bixbyite In2O3 (space group Ia-3), interstitial Cu, charge +1
functional: HSE06
distance between Cu and its 3 nearest O neighbours: 2.19 angstrom
force constant k of the Cu–O stretch (3 nearest O atoms): 1.4 eV/Å²
Cu–O distance (4th to 6th nearest O atoms): 2.42 angstrom
k_stretch(Cu–O) for the 4th–6th nearest O: -0.1 eV/Å²
distance between Cu and its nearest In neighbour: 2.47 angstrom
k_stretch(Cu–In) for the nearest In: 6.1 eV/Å²